Simulation summary

HSE06 ΔSCF on r²SCAN+rVV10 geometries gives a C atom (in C13H17O4Zr; bonded to H, O and 2 C; one of 2 alike) of the adsorbed product of the step O-Zr(MeCp)2(OMe)* + O3 → O-Zr(MeCp)(OMe)(MeCpO3)* (earlier: Zr(MeCp)2Me(OMe) binds at O-H and loses Me as CH4) on α-cristobalite SiO₂(101) slab with single (Q3) silanols at a coverage of 4.9 nm⁻² (adsorbed at a surface density of 0.61 × 10¹⁴ per cm²) (remark: not checked against measurements; the product may have lower forms) a core-level C 1s binding-energy shift (relative to C bonded to H, 2 C and Zr in gaseous Zr(MeCp)2Me(OMe), a mean over 4 such atoms) of 2.52 eV.